DFT results

amorphous phase of In-Ga-Zn-O with 1:4:1 cation stoichiometry, Ga atom (bonded to 4 O; 3.97 Å from the defect) at an O vacancy (charge +2; the missing O was bonded to 2 Ga and 1 Zn; nearest metals Zn at 2.0 Å, Ga at 2.4 Å, Ga at 3.0 Å, Zn at 3.5 Å and In at 3.6 Å); DFT-r2SCAN (remark: not checked against measurements; a learned potential made the glass; without the cell's charged background, about 0.2 eV higher per unit of positive charge; with the core hole its sign may differ); initial-state gallium 1s core-electron binding energy minus its mean value in the film without defects 0.37 eV; change in the atom's initial-state Ga 1s binding energy on introducing the defect 0.05 eV